First-principles data

Task: estimate the DFT (r2SCAN) result for a Ga atom (neighbours O at 1.81, 1.84 and 1.86 Å; nearest metal Ga at 2.84 Å; 1.74 Å from the defect) with the most spin in its sphere at an O vacancy with one H 2.3 Å away (charge 0; as H on metal; the missing O was bonded to 3 Ga; the metals nearest to the vacant site are Ga at 1.6 Å, Ga at 1.7 Å, Ga at 1.9 Å, Zn at 3.2 Å and Ga at 3.3 Å) in amorphous Ga-Zn oxide (Ga:Zn = 5:1) (remark: not checked against measurements; a learned potential made the glass; this method's Ga and In couplings were 30 to 70% too small in two measured radicals; the isotropic part lacks core polarization; this form is never the stable one in HSE06).
Answer: isotropic hyperfine parameter for ⁶⁹Ga 1633 MHz, principal ⁶⁹Ga hyperfine coupling constant of smallest magnitude 1571 MHz, intermediate-magnitude principal value of the ⁶⁹Ga hyperfine tensor 1572 MHz and principal ⁶⁹Ga hyperfine coupling constant of largest magnitude 1755 MHz

Q: What does HSE06 on r²SCAN geometries give for a Ga atom (neighbours O at 1.84, 1.87, 1.88 and 1.88 Å; nearest metal Ga at 3.23 Å; 4.31 Å from the defect) at an O vacancy with one H 4.0 Å away (charge 0; as H on metal; the missing O was bonded to 2 In and 2 Ga; the metals nearest to the vacant site are In at 1.7 Å, Zn at 1.8 Å, Ga at 2.2 Å, Ga at 3.2 Å and Ga at 3.6 Å) in amorphous In-Ga-Zn oxide (In:Ga:Zn = 2:3:1) (remark: not checked against measurements; a learned potential made the glass; it may ionize in a larger cell; this method's Ga and In couplings were 30 to 70% too small in two measured radicals; the isotropic part lacks core polarization; this form is never the stable one in HSE06)?
A: The isotropic hyperfine parameter for ⁶⁹Ga is 97.0 MHz, the principal ⁶⁹Ga hyperfine coupling constant of smallest magnitude is 94.0 MHz, the intermediate-magnitude principal value of the ⁶⁹Ga hyperfine tensor is 94.0 MHz and the principal ⁶⁹Ga hyperfine coupling constant of largest magnitude is 103 MHz.

Q: What does HSE06 on r²SCAN geometries give for a Ga atom (neighbours O at 1.80, 1.90 and 1.98 Å; nearest metal In at 2.99 Å; 1.69 Å from the defect) with the most spin in its sphere at an O vacancy with one H 3.4 Å away (charge 0; as H on metal; the missing O was bonded to 3 In and 1 Zn; the metals nearest to the vacant site are Ga at 1.7 Å, In at 1.8 Å, In at 2.3 Å, Zn at 2.9 Å and In at 3.6 Å) in amorphous In-Ga-Zn oxide (In:Ga:Zn = 2:1:1) (remark: not checked against measurements; a learned potential made the glass; this method's Ga and In couplings were 30 to 70% too small in two measured radicals; the isotropic part lacks core polarization; this form is never the stable one in HSE06)?
A: The isotropic hyperfine parameter for ⁶⁹Ga is 2378 MHz, the principal ⁶⁹Ga hyperfine coupling constant of smallest magnitude is 2308 MHz, the intermediate-magnitude principal value of the ⁶⁹Ga hyperfine tensor is 2311 MHz and the principal ⁶⁹Ga hyperfine coupling constant of largest magnitude is 2515 MHz.

Q: What does LAK on r²SCAN geometries give for a Ga atom (neighbours O at 1.87, 1.89 and 1.93 Å; nearest metal Ga at 2.98 Å; 3.31 Å from the defect) with the most spin in its sphere at an O vacancy holding one H (charge 0; as H on metal; the missing O was bonded to 2 Ga and 1 Zn; nearest metals Ga at 1.8 Å, Ga at 1.9 Å, Zn at 3.3 Å, Ga at 3.3 Å and Ga at 3.3 Å) in a-Ga-Zn-O (cation ratio Ga:Zn = 2:1) (remark: not checked against measurements; a learned potential made the glass; the structure isn't a minimum in HSE06; it may ionize in a larger cell; the isotropic part lacks core polarization; this form is never the stable one in HSE06)?
A: The isotropic hyperfine parameter for ⁶⁹Ga is 3301 MHz, the principal ⁶⁹Ga hyperfine coupling constant of smallest magnitude is 3234 MHz, the intermediate-magnitude principal value of the ⁶⁹Ga hyperfine tensor is 3234 MHz and the principal ⁶⁹Ga hyperfine coupling constant of largest magnitude is 3437 MHz.

Task: estimate the LAK on r²SCAN geometries result for a Ga atom (neighbours O at 1.86, 1.86, 1.88, 2.09 and 2.14 Å; nearest metal Ga at 3.22 Å; 6.81 Å from the defect) at an O vacancy holding one H (charge 0; as H on metal; the missing O was bonded to 1 In and 2 Ga; nearest metals Ga at 1.7 Å, Ga at 1.7 Å, Zn at 2.9 Å, In at 3.4 Å and Zn at 3.5 Å) in amorphous InGaZnO4 (cooled at 270 K/ps) (remark: not checked against measurements; a learned potential made the glass; the isotropic part lacks core polarization; this form is never the stable one in HSE06).
Answer: isotropic hyperfine parameter for ⁶⁹Ga 48.0 MHz, principal ⁶⁹Ga hyperfine coupling constant of smallest magnitude 45.9 MHz, intermediate-magnitude principal value of the ⁶⁹Ga hyperfine tensor 46.0 MHz and principal ⁶⁹Ga hyperfine coupling constant of largest magnitude 52.1 MHz

Q: What does DFT (r2SCAN) give for a Ga atom (neighbours O at 1.84, 1.84 and 1.86 Å; H at 1.56 Å; nearest metal Ga at 3.04 Å; 1.56 Å from the defect) at an O vacancy holding one H (charge 0; as H on metal; the missing O was bonded to 4 Ga; nearest metals Ga at 1.7 Å, Ga at 2.2 Å, Ga at 2.2 Å, Ga at 2.3 Å and Ga at 3.4 Å) in amorphous Ga2O3 (remark: not checked against measurements; a learned potential made the glass; this method's Ga and In couplings were 30 to 70% too small in two measured radicals; the isotropic part lacks core polarization; this form is never the stable one in HSE06)?
A: The isotropic hyperfine parameter for ⁶⁹Ga is 166 MHz, the principal ⁶⁹Ga hyperfine coupling constant of smallest magnitude is 158 MHz, the intermediate-magnitude principal value of the ⁶⁹Ga hyperfine tensor is 158 MHz and the principal ⁶⁹Ga hyperfine coupling constant of largest magnitude is 183 MHz.

Task: estimate the LAK on r²SCAN geometries result for a Ga atom (neighbours O at 1.83, 1.89 and 1.90 Å; H at 1.58 Å; nearest metal Zn at 3.04 Å; 1.58 Å from the defect) at an O vacancy holding one H (charge 0; as H on metal; the missing O was bonded to 2 Ga and 1 Zn; nearest metals Ga at 1.7 Å, Ga at 1.9 Å, Zn at 2.6 Å, Ga at 3.0 Å and Ga at 3.2 Å) in non-crystalline In–Ga–Zn oxide with [In]:[Ga]:[Zn] = 1:2:1 (remark: not checked against measurements; a learned potential made the glass; it may ionize in a larger cell; the isotropic part lacks core polarization; this form is never the stable one in HSE06).
Answer: isotropic hyperfine parameter for ⁶⁹Ga 590 MHz, principal ⁶⁹Ga hyperfine coupling constant of smallest magnitude 570 MHz, intermediate-magnitude principal value of the ⁶⁹Ga hyperfine tensor 571 MHz and principal ⁶⁹Ga hyperfine coupling constant of largest magnitude 628 MHz

Q: What does LAK on r²SCAN geometries give for a Ga atom (neighbours O at 1.83, 1.84, 1.88 and 1.89 Å; nearest metal Zn at 2.89 Å; 4.05 Å from the defect) at an O vacancy holding one H (charge 0; as H on metal; the missing O was bonded to 1 In and 2 Ga; nearest metals Ga at 1.7 Å, In at 2.2 Å, Ga at 2.8 Å, Ga at 2.8 Å and Ga at 3.3 Å) in non-crystalline In–Ga–Zn oxide with [In]:[Ga]:[Zn] = 1:3:2 (remark: not checked against measurements; a learned potential made the glass; the isotropic part lacks core polarization; this form is never the stable one in HSE06)?
A: The isotropic hyperfine parameter for ⁶⁹Ga is 63.6 MHz, the principal ⁶⁹Ga hyperfine coupling constant of smallest magnitude is 60.0 MHz, the intermediate-magnitude principal value of the ⁶⁹Ga hyperfine tensor is 60.3 MHz and the principal ⁶⁹Ga hyperfine coupling constant of largest magnitude is 70.7 MHz.

Task: estimate the HSE06 on r²SCAN geometries result for a Ga atom (neighbours O at 1.85, 1.92, 1.94, 2.05 and 2.08 Å; nearest metal Ga at 2.79 Å; 5.01 Å from the defect) at an O vacancy holding one H (charge 0; as H on metal; the missing O was bonded to 4 Zn; nearest metals Zn at 1.5 Å, Zn at 1.6 Å, Zn at 1.8 Å, Zn at 2.4 Å and Zn at 3.5 Å) in amorphous Ga-Zn oxide (Ga:Zn = 1:2) (remark: not checked against measurements; a learned potential made the glass; this method's Ga and In couplings were 30 to 70% too small in two measured radicals; the isotropic part lacks core polarization; this form is never the stable one in HSE06).
Answer: isotropic hyperfine parameter for ⁶⁹Ga 28.2 MHz, principal ⁶⁹Ga hyperfine coupling constant of smallest magnitude 26.0 MHz, intermediate-magnitude principal value of the ⁶⁹Ga hyperfine tensor 26.5 MHz and principal ⁶⁹Ga hyperfine coupling constant of largest magnitude 32.2 MHz

Q: What does HSE06 on r²SCAN geometries give for a Ga atom (neighbours O at 1.85, 1.87 and 1.89 Å; nearest metal Zn at 2.89 Å; 1.78 Å from the defect) with the most spin in its sphere at an O vacancy with one H 3.6 Å away (charge 0; as H on metal; the missing O was bonded to 3 In and 1 Ga; the metals nearest to the vacant site are Zn at 1.7 Å, Ga at 1.8 Å, In at 2.5 Å, Zn at 2.9 Å and Zn at 3.5 Å) in non-crystalline In–Ga–Zn oxide with [In]:[Ga]:[Zn] = 3:1:2 (remark: not checked against measurements; a learned potential made the glass; this method's Ga and In couplings were 30 to 70% too small in two measured radicals; the isotropic part lacks core polarization; this form is never the stable one in HSE06)?
A: The isotropic hyperfine parameter for ⁶⁹Ga is 1611 MHz, the principal ⁶⁹Ga hyperfine coupling constant of smallest magnitude is 1545 MHz, the intermediate-magnitude principal value of the ⁶⁹Ga hyperfine tensor is 1546 MHz and the principal ⁶⁹Ga hyperfine coupling constant of largest magnitude is 1742 MHz.

Q: What does HSE06 on r²SCAN geometries give for a Ga atom (neighbours O at 1.82, 1.86 and 2.00 Å; nearest metal Zn at 2.55 Å; 1.9 Å from the defect) with the most spin in its sphere at an O vacancy holding one H (charge 0; as H on metal; the missing O was bonded to 1 In, 1 Ga and 2 Zn; nearest metals Zn at 1.9 Å, Ga at 1.9 Å, Zn at 2.4 Å, In at 2.4 Å and Ga at 2.6 Å) in non-crystalline In–Ga–Zn oxide with [In]:[Ga]:[Zn] = 3:2:1 (remark: not checked against measurements; a learned potential made the glass; this method's Ga and In couplings were 30 to 70% too small in two measured radicals; the isotropic part lacks core polarization; this form is never the stable one in HSE06)?
A: The isotropic hyperfine parameter for ⁶⁹Ga is 1954 MHz, the principal ⁶⁹Ga hyperfine coupling constant of smallest magnitude is 1870 MHz, the intermediate-magnitude principal value of the ⁶⁹Ga hyperfine tensor is 1874 MHz and the principal ⁶⁹Ga hyperfine coupling constant of largest magnitude is 2117 MHz.

Q: What does DFT (r2SCAN) give for a Ga atom (neighbours O at 1.83, 1.90 and 1.94 Å; nearest metal In at 2.66 Å; 3.15 Å from the defect) with the most spin in its sphere at an O vacancy holding one H (charge 0; as H on metal; the missing O was bonded to 3 In; nearest metals In at 1.9 Å, In at 2.3 Å, In at 2.8 Å, In at 3.1 Å and Ga at 3.1 Å) in non-crystalline In–Ga–Zn oxide with [In]:[Ga]:[Zn] = 4:1:1 (remark: not checked against measurements; a learned potential made the glass; the structure isn't a minimum in HSE06; this method's Ga and In couplings were 30 to 70% too small in two measured radicals; the isotropic part lacks core polarization; this form is never the stable one in HSE06)?
A: The isotropic hyperfine parameter for ⁶⁹Ga is 989 MHz, the principal ⁶⁹Ga hyperfine coupling constant of smallest magnitude is 934 MHz, the intermediate-magnitude principal value of the ⁶⁹Ga hyperfine tensor is 944 MHz and the principal ⁶⁹Ga hyperfine coupling constant of largest magnitude is 1088 MHz.